| Compound | System | Method | Remark | s-projected atomic spin population (PAW sphere) [electrons] | p spin population ρ_p inside the atom's PAW sphere [electrons] | Spin-up minus spin-down d occupation in the atom's PAW sphere [electrons] |
|---|---|---|---|---|---|---|
| low-density non-crystalline InGaZnO4 (mass density 5.24 g/cm³) | In atom (neighbours O at 2.02, 2.05, 2.06 and 2.14 Å; nearest metal Zn at 3.15 Å; 2.72 Å from the defect) at interstitial H (charge 0; as H on metal; nearest metals Zn at 1.8 Å, In at 2.4 Å, Zn at 2.6 Å, In at 2.7 Å and Zn at 2.8 Å) | HSE06 on r2SCAN geometries | a learned potential made the glass; the structure isn't a minimum in HSE06; this form is never the stable one in HSE06 | -0.004 | -0.005 | -0.001 |